At the r2SCAN on r2SCAN+rVV10 cells level, Al2O3 (amorphous) (remark: a learned potential made the glass) shows a static dielectric constant of 7.99 and an electronic dielectric constant of 2.79.